[r2SCAN] La4IrPd2 [C2/m]: V_zz at the Ir nucleus = -11.7 ×10²¹ V/m², asymmetry parameter of the electric field gradient at Ir = 0.35, magnitude of the Ir quadrupole coupling constant = 231 MHz, max. NQR freq. (Ir) = 118 MHz
[r²SCAN+rVV10] C5H3Cl2HgI2N [No. 15]: V_zz at the Hg nucleus = -40.2 ×10²¹ V/m², asymmetry parameter of the electric field gradient at Hg = 0.47, magnitude of the Hg quadrupole coupling constant = 376 MHz, max. NQR freq. (Hg) = 195 MHz
[r2SCAN] ScCu2Au [No. 59]: V_zz at the Au nucleus = -12.0 ×10²¹ V/m², asymmetry parameter of the electric field gradient at Au = 0.90, magnitude of the Au quadrupole coupling constant = 159 MHz, max. NQR freq. (Au) = 89.5 MHz
[r2SCAN] RhPdPt4 [No. 70]: V_zz at the Rh nucleus = -1.17 ×10²¹ V/m², asymmetry parameter of the electric field gradient at Pd = 0.05